HSE06 gives a La(Hf) center in ordered Hf0.5Zr0.5O2 (No. 7) (total spin moment of 2 μB in the +1 charge state and 1 μB in the 0 charge state) (remark: the same atoms are lower as another defect; the host also self-traps holes; such energies were too low in their lab check) an E_opt (vertical), hole photoionization to the valence band from charge +1 of 2.04 eV.
LAK on r²SCAN geometries predicts that GaAlAs2:Si (P-4m2, [Si] = 3.4×10²⁰ cm⁻³, 1.56% of As sites) (ordered alloy supercell, periodic charge-neutral doping, pristine r2SCAN lattice constants, SOC not included) (remark: not checked against measurements) has an energy of the zone-centre electron valley measured from the conduction-band edge, without doping of 0.144 eV, a doping-induced change in the conduction valley offset EΓ − Ec of 0.004 eV, an energy of the conduction-band valley at fractional position 0.94 along the Γ→M line relative to the conduction-band minimum, undoped host of 0.248 eV and a change in the conduction valley energy at 0.94 of the Γ→M path relative to the band edge due to doping of -0.007 eV.
r2SCAN predicts that Mg on Ti's site next to Y on Ti's site in anatase TiO2 (I41/amd) (in its lowest form at each charge) (remark: not checked against measurements) has a lowest principal value of the force dipole tensor at defect charge q = -1, Fermi level at the top of the valence band (positive when it dilates the crystal) of 22.8 eV, an elastic dipole P_mid (intermediate eigenvalue, positive for outward expansion of the crystal), charge -1, EF = VBM of 24.6 eV and a maximum eigenvalue of the elastic dipole tensor Pij for q = -1 and EF = E_VBM (positive = expansive) of 26.6 eV.
RPBE on r²SCAN geometries predicts that In migration by the interstitial mechanism in CoSi2 (Fm-3m) (remark: not checked against measurements) has a migration barrier in all three dimensions of 2.27 eV, a highest saddle-point energy along the In diffusion path relative to bulk In of 5.51 eV, an E_int − E_min, with E_int for the true interstitial and E_min for the lowest-energy form, on a host site of 1.48 eV and a migration barrier for purely interstitial diffusion, without occupying a host lattice site of 2.61 eV.
r²SCAN+rVV10 with HSE06 band edges predicts that a Mg(i) center in clausthalite (PbSe) (μi = μi(pure element) for every species) (remark: a lower state may be missing; not checked against measurements) has a defect formation enthalpy with the Fermi energy at midgap of -0.56 eV and a favored charge state for the Fermi level at the gap center of 2 e.
HSE06 gives interstitial Pt in γ-InSe (R3m) (with the pure elements as reservoirs) (remark: a lower state may be missing; a hybrid suits this metal reservoir poorly; not checked against measurements) a defect formation enthalpy with the Fermi energy at midgap of 0.24 eV, a favored charge state for the Fermi level at the gap center of 0.00 e and an E_form at the VBM (q = 0) of 0.24 eV.
DD-PBE0 on HSE06 geometries gives the F(O)–P(Si) center in sinoite (Si2N2O) (charge -1, spin 1/2, about C1 symmetry, nucleus: Si with 1 O at 1.63 Å and 3 N at 1.71 to 1.75 Å, 3.09 Å from the atom with the most spin) (remark: this charge is never the stable one; the isotropic part lacks core polarization) a ²⁹Si a_iso of -84.7 MHz and a ²⁹Si dipolar hyperfine coupling T (A∥ = a_iso + 2T) of -3.81 MHz.
r²SCAN+rVV10 predicts that the etch step *AlF2 + *O + HF(g) + H2O(g) → *AlF2-F + *O-H + H2O(g) (HF splitting its H-F bond over AlF2 and O, with H2O as the proton's relay) on fluorinated (0001) surface of α-Al2O3, with terminal and bridging F at 5.1 and 5.1 nm⁻² respectively (simulation cell of 1.37 nm²) has a vacuum-aligned HOMO level of the starting slab of -10.29 eV and a slab conduction band minimum (CBM) including surface states, relative to vacuum, before reaction of -3.76 eV.
PBEsol (partly with r²SCAN force constants) + T-matrix gives Au on In's site in ZnInGaO4 (R3m) (ordered model, neutral) (remark: not checked against measurements; the real, disordered material conducts heat much less well) a lowest resonant phonon-scattering frequency, sharp or broad, from the scattering phase shifts of 3.0 THz.
r²SCAN ΔSCF on r²SCAN+rVV10 geometries predicts that an F atom (in C5H2F6O2; bonded to C; one of 6 alike) of reacted hexafluoroacetylacetone (enol) (turned into C5H3F6O3 (with OH from the slab, on Ge)) on Ge(100)-(2×1), with one OH and one H on each dimer, and every OH on the same side of the row (coverage 0.78 per nm²) (remark: its lab check passed, but had no case like this; other products may be lower) has a binding energy Eb of the fluorine 1s level with respect to the vacuum level of the surface without adsorbates (calibrated to one measured line) of 692.46 eV.
PBEsol predicts that the band of the symmetric Mo-Si stretch of SiH bonded to three Mo (one mode per cell) at the reacting site after the step SiH4 → SiH3* + H* on clean (110) surface of molybdenum (in-plane cell area of 1.1 nm²) (remark: such values missed their lab check in r2SCAN+rVV10; the product may have lower forms) has a harmonic vibrational frequency of 368 1/cm.
RPBE//rev-vdW-DF2 predicts that SiClI(ads) → SiCl(ads) + I(ads) on C54-TiSi2(131) (Si/Ti termination, a < b < c) (remark: not checked against measurements) has a ΔE_rxn (species adsorbed separately) of -0.23 eV.
HSE06 on r²SCAN geometries predicts that an In atom (neighbours O at 2.06, 2.25, 2.27, 2.43 and 2.48 Å; H at 2.16 Å; nearest metal Ga at 2.99 Å; 1.9 Å from the defect) with the most spin in its sphere at an O vacancy with one H 2.7 Å away (charge 0; as H on metal; the missing O was bonded to 2 In and 2 Ga; the metals nearest to the vacant site are In at 1.9 Å, Ga at 2.1 Å, In at 2.2 Å, Ga at 2.5 Å and Ga at 3.6 Å) in indium gallium oxide (amorphous, 2 In per 1 Ga) (remark: a learned potential made the glass; this form is never the stable one in HSE06) has a s-like net spin within the atom's PAW radius of 0.116 electrons, a p spin population ρp inside the atom's PAW sphere of 0.061 electrons and a l = 2 spin population in the atom's PAW augmentation sphere of 0.007 electrons.
HSE06 on r²SCAN geometries predicts that an O atom (bonded to 1 In, 1 Ga and 1 Zn; 3.29 Å from the defect) at an O vacancy with one H 3.6 Å away (charge -1; as H on metal; the missing O was bonded to 2 In, 1 Ga and 1 Zn; the metals nearest to the vacant site are Zn at 1.8 Å, In at 1.8 Å, Zn at 2.5 Å, In at 2.7 Å and In at 3.5 Å) in a-InGaZnO (In:Ga:Zn = 4:1:1) (remark: such values missed their lab check; a learned potential made the glass; it may ionize in a larger cell; metals trap two of the electrons, and in HSE06 such forms are almost never as stable as charge +1) has an oxygen-17 quadrupolar coupling C_Q of 6.03 MHz.
r²SCAN on r²SCAN+rVV10 geometries predicts that the reaction Al-O + HCl → Al-Cl + H-O of one molecule with one Al-O bond in a-Al2SiO5 (lowest among the bonds of this kind examined) (remark: barely checked against measurements; a learned potential made the glass; probably about 0.2 eV too low, to judge by coupled cluster on molecules; the search is unsure in glasses with a metal; the molecule may have easier ways to react) has a reaction barrier measured from the free molecule and the empty glass of 0.02 eV.
PBEsol on r²SCAN geometries predicts that amorphous Ru50Zr50 with one added Zn atom (geometry-optimized from the largest cavities, site average) (remark: not checked against measurements; a learned potential made the glass) has a solution energy with bulk zinc as the reference state of -0.15 eV and a solution energy at the saddle point of the lowest-barrier hop, relative to bulk Zn of 0.67 eV.